hybrid DFT (HSE06) gives the (110) surface of Pd2InAl (P4/mmm) (8.6 Å film) (remark: doubtful: it includes the strain energy of another functional's geometry) an E_surf of 1.12 J m-2.

DFT (r2SCAN) predicts that Ag3Pt (C2/m) has a heat of formation of -0.03 eV per atom.

HSE06+D3(BJ) gives MoNbS3Se (Pm) a calculated band gap of 0.00 eV.

r²SCAN+rVV10 predicts that ClFeO4W (P4/nmm) (remark: not the ground state) has a max. atomic spin moment ms of 3.978 μ_B.

DFT (PBEsol) predicts that the (110) surface of WMnFeAl (F-43m) (4.1 Å film) has an average nearest-neighbor distance of 2.400 angstrom, a vertical distance between the film's topmost and bottommost nuclei of 2.534 angstrom and a shortest nearest-neighbor distance of 2.345 angstrom.

DFT (r2SCAN) gives Ba3Ge2Pt8Sb6Sr (Fmm2) a heat of formation of -0.87 eV per atom.

GW (G₀W₀@r²SCAN) predicts that CsH6AsC2Se2 (C2/c) has a calculated largest gap near EF of 4.739 eV and a calculated highest occupied to lowest unoccupied eigenvalue gap of 4.739 eV.

DFT (r2SCAN) predicts that Hg3Te7Zn4 (Cm) has a lattice parameter along the a axis of 7.716 angstrom, a b of 4.454 angstrom and a length of lattice vector c of 25.72 angstrom.

DFT (PBEsol) predicts that neutral antisite sulfur on the chromium sublattice (S(Cr)) in Cr4GaNiS8 (F-43m) (supercell size: 28 atoms, reference: pure elements) has an energy of formation of 3.00 eV.

DFT (r2SCAN) gives a neutral Pd vacancy (next to 4 Nb and 8 Pd) in CaNbPd6 (P4/mmm) (32-atom cell) (remark: doubtful) a near-Fermi-level density of states (DOS, window half-width ≈ 0.4 eV) of 0.314 states/eV per atom.

DFT-LDA gives Cd4HgS4Te(010) surface (Cm) (film 6.3 angstroms in thickness) a VBM depth below vacuum of 5.80 eV.

DFT (PBEsol) gives As3Mo2(001) surface (P2_1/m) (film 8.6 angstroms in thickness) an E_surf of 1.56 J m-2.

DFT (PBEsol) predicts that palladium substituting for tantalum (Pd(Ta)) in WC-type NTa (25% Pd-doped) has a near-Fermi-level density of states (DOS, window half-width ≈ 0.4 eV) of 0.332 states/eV per atom.

DD-RSH-CAM predicts that GeInS4Y (P2_1) has a calculated largest gap near EF of 2.235 eV and a calculated highest occupied to lowest unoccupied eigenvalue gap of 2.235 eV.

vdW-DF-C09 gives AuLa2OP2(110) surface (C2/m) (film 8.0 angstroms in thickness) (remark: doubtful: it includes the strain energy of another functional's geometry) an E_surf of 1.41 J m-2.

mBEEF gives C2N2Nb3Ta(11-20) surface (P-6m2) (film 7.5 angstroms in thickness) (remark: doubtful: it includes the strain energy of another functional's geometry) an E_surf of 2.86 J m-2.

r²SCAN+rVV10 predicts that manganese substituting for iridium (Mn(Ir)) (10-fold site) in IrSnZr (P-62c) (site fraction 1/12) (remark: doubtful) has a substitution energy of 2.46 eV.

DFT-LDA gives a neutral sulfur vacancy defect (Vac(S)) in a sheet of CNb2SSe (supercell size: 35 atoms, reference: pure elements) (remark: doubtful: it includes the strain energy of another functional's geometry) an energy of formation of 2.43 eV.

hybrid DFT (HSE06) predicts that a neutral Se vacancy in Cs2SeS2 (Cmc21) (40-atom cell, from the pure elements) (remark: doubtful: it includes the strain energy of another functional's geometry) has an energy of formation of 0.83 eV.

HISS predicts that a neutral manganese vacancy defect (Vac(Mn)) in Mg3MnO4 (Cmmm) (supercell of 32 atoms) (remark: doubtful) has a calculated largest gap near EF of 2.231 eV.

hybrid DFT (HSE06) predicts that a neutral sulfur vacancy defect (Vac(S)) (site 2 of 4) in a sheet of Hf4S8Te2Zr (supercell of 30 atoms) has a VBM depth below vacuum of 5.12 eV.

hybrid DFT (HSE06) gives gold substituting for mercury (Au(Hg)) in GeHgI6K2 (R3) (site fraction 1/4) a calculated highest occupied to lowest unoccupied eigenvalue gap of 0.000 eV.

hybrid DFT (HSE06) predicts that CuFe2S3 (Pnma) (remark: doubtful: it relaxed to a cell whose proportions differ from the given one's by over 8%) has a near-Fermi-level density of states (DOS, window half-width ≈ 0.4 eV) of 0.274 states/eV per atom.

DFT (PBEsol) predicts that a neutral Hf-on-Ta antisite in a sheet of Hf2TaSe6 (36-atom cell) has a vacuum work function of 5.03 eV.